crystal  space group  case  method  remark  result
N on O's site in amorphous InGaZnO4 of low density (5.53 g/cm³)  -  at an O site originally bonded to Zn at 1.96 Å, In at 2.05 Å, In at 2.07 Å  HISS  a learned potential made the glass; not checked against measurements, and a related check on crystals missed; one site in one model  reaction energy of filling the O vacancy (negative if favourable) (from ½N2, charge 0 when empty and -1 when filled, Fermi level at the conduction band minimum) 0.00 eV; reaction energy of filling the O vacancy (negative if favourable) (from ½N2, charge +2 when empty and -1 when filled, Fermi level at the conduction band minimum) -1.64 eV
α-quartz SiO2  P3_221  substitutional C on the O site complexed with substitutional P on the Si site, charge 0, spin 1/2, about C1 symmetry, nucleus: P with 3 O at 1.57 to 1.58 Å and 1 C at 1.64 Å, part of the defect, 1.64 Å from the atom with the most spin  r²SCAN on HSE06 geometries  -  net spin on the atom (in its Voronoi cell) 0.055 electrons
monoclinic HfO2  -  substitutional Si on the Hf site complexed with interstitial H, charge +1, C1 symmetry, atom: the defect's Si, with 4 O as neighbours  r²SCAN  -  single-atom (Einstein) wavenumber (stiffest axis, with all other atoms held) 666 cm-1; single-atom (Einstein) wavenumber (middle axis, with all other atoms held) 649 cm-1; single-atom (Einstein) wavenumber (softest axis, with all other atoms held) 550 cm-1
c-Si  -  Li substitutional, 1 × 10^20 defects per cm^3, each with charge -1 and 2 unpaired electrons, no phonon scattering by free carriers  HSE06 (partly with r²SCAN force constants) + T-matrix and Boltzmann transport  the same calculation in r2SCAN missed its lab check on dopants that give free carriers; leaves out scattering by the defect's spin or reorientation; rough, as its electronic state depends on the k-points; rough, as an atom is too loosely held to be harmonic  lattice thermal conductivity at 300 K (free paths limited by boundaries to 20 nm) 12.4 W/(m K); lattice thermal conductivity at 300 K (free paths limited by boundaries to 100 nm) 21.1 W/(m K); lattice thermal conductivity at 300 K (free paths limited by boundaries to 1000 nm) 28.4 W/(m K)